Ir [No. 225], freestanding (100) thin film (t = 1.16 nm), 6 layers of atoms, upper face decorated with ordered nitrogen adatoms (6.7 nm⁻²), J ∥ [001], T = 300 K; PBEsol on rescaled r2SCAN geometries (remark: not checked against measurements); width-normalized ballistic conductance at ΔEF = -0.2 eV 19.8 G₀/nm; width-normalized ballistic conductance at ΔEF = -0.1 eV 18.6 G₀/nm; width-normalized ballistic conductance at ΔEF = +0.1 eV 21.1 G₀/nm; width-normalized ballistic conductance at ΔEF = +0.2 eV 21.3 G₀/nm